First-principles data

Task: estimate the B2GP-PLYP-D3(BJ)//ωB97X-D3(BJ) result for the gas-phase dissociative electron attachment e⁻ + OsO3F → OsO2F + O⁻ (remark: not checked against measurements).
Answer: thermochemical threshold energy at 0 K 2.45 eV

Task: estimate the ωB97M-V//ωB97X-D3(BJ) result for the gas-phase dissociative ionization e⁻ + ZnEtF → ZnEt⁺ + F + 2 e⁻ (remark: not checked against measurements).
Answer: thermochemical threshold energy at 0 K 12.46 eV

Task: estimate the PBE0-D3(BJ)//ωB97X-D3(BJ) result for the gas-phase dissociative electron attachment e⁻ + AlMePh → AlPh + CH3⁻ (remark: not checked against measurements).
Answer: thermochemical threshold energy at 0 K 2.05 eV

Task: estimate the r2SCAN-D4//ωB97X-D3(BJ) result for the gas-phase dissociative ionization e⁻ + Co(CO)2(NO)(CNMe) → Co(CO)2(NO) + CNMe⁺ + 2 e⁻ (CNMe: methyl isocyanide) (remark: not checked against measurements).
Answer: thermochemical threshold energy at 0 K 13.06 eV

Task: estimate the B2GP-PLYP-D3(BJ)//ωB97X-D3(BJ) result for the gas-phase DEA channel HfCl3(NC4H8) + e⁻ → HfCl3 + NC4H8⁻ (ligand: pyrrolidino) (remark: not checked against measurements).
Answer: thermochemical threshold energy at 0 K 3.81 eV

Q: What does r2SCAN-D4//ωB97X-D3(BJ) give for the gas-phase dissociative ionization e⁻ + Co(CO)(NO)(NCMe) → Co(CO)(NO)⁺ + MeCN + 2 e⁻ (NCMe: acetonitrile) (remark: not checked against measurements)?
A: The thermochemical threshold energy at 0 K is 9.21 eV.

Q: What does PBE0-D3(BJ)//ωB97X-D3(BJ) give for the gas-phase electron-impact dissociative ionization AsOCl3 + e⁻ → O⁺ + AsCl3 + 2e⁻ (remark: not checked against measurements)?
A: The thermochemical threshold energy at 0 K is 16.71 eV.

Q: What does B2GP-PLYP-D3(BJ)//ωB97X-D3(BJ) give for the gas-phase ion-pair formation e⁻ + C5F12 → n-C3F7⁻ + C2F5⁺ + e⁻ (parent molecule: perfluoropentane) (remark: not checked against measurements)?
A: The thermochemical threshold energy at 0 K is 10.91 eV.

Task: estimate the ωB97M-V//ωB97X-D3(BJ) result for the dissociative attachment of a free electron to AsOF3 (gas phase, products AsOF2⁻ and F) (remark: not checked against measurements).
Answer: thermochemical threshold energy at 0 K 0.16 eV

Task: estimate the r2SCAN-D4//ωB97X-D3(BJ) result for the gas-phase dissociative electron attachment e⁻ + SiH2(OMe)2 → SiH2(OMe)⁻ + OCH3 (remark: not checked against measurements).
Answer: thermochemical threshold energy at 0 K 3.52 eV

Q: What does PBE0-D3(BJ)//ωB97X-D3(BJ) give for the gas-phase electron-impact dissociative ionization C2F3I + e⁻ → I⁺ + C2F3 + 2e⁻ (parent molecule: trifluoroiodoethylene)?
A: The thermochemical threshold energy at 0 K is 13.23 eV.

Q: What does ωB97M-V//ωB97X-D3(BJ) give for the dissociative attachment of a free electron to RuFCl (gas phase, products RuF⁻ and Cl) (remark: not checked against measurements)?
A: The thermochemical threshold energy at 0 K is 2.98 eV.

Q: What does ωB97M-V//ωB97X-D3(BJ) give for the gas-phase dissociative electron attachment e⁻ + ZrCl(OEt) → ZrCl + OEt⁻ (remark: not checked against measurements; a ground state's spin is unsure)?
A: The thermochemical threshold energy at 0 K is 3.61 eV.

Task: estimate the B2GP-PLYP-D3(BJ)//ωB97X-D3(BJ) result for the gas-phase dissociative ionization e⁻ + AcOtBu → CH3C(O)OC(CH3)2⁺ + CH3 + 2 e⁻ (parent molecule: tert-butyl acetate) (remark: this method's mean absolute error is over its lab check's limit).
Answer: thermochemical threshold energy at 0 K 9.89 eV

Task: estimate the B2GP-PLYP-D3(BJ)//ωB97X-D3(BJ) result for the gas-phase dissociative ionization e⁻ + MeOCH2CH2OMe → CH3OCHCH2OCH3⁺ + H + 2 e⁻ (parent molecule: 1,2-dimethoxyethane) (remark: this method's mean absolute error is over its lab check's limit).
Answer: thermochemical threshold energy at 0 K 10.24 eV

Q: What does PBE0-D3(BJ)//ωB97X-D3(BJ) give for the gas-phase dipolar dissociation e⁻ + LaS → La⁺ + S⁻ + e⁻ (remark: not checked against measurements; an atom's spin-orbit lowering may be too small)?
A: The thermochemical threshold energy at 0 K is 9.20 eV.